Simulation summary

ordered ScGa0.5Al0.5O3 in R3 / MS2 / orientationally averaged effective hole mass (harmonic average) 1.563 m_e